compound  symmetry  case  theory  electron affinity [eV]
MoSeTe  No. 164  two-dimensional crystal, 4 layers  RPBE  4.3
Mg5ZnO6  C2/m  (100) surface, 12.7 Å film  PBEsol  1.9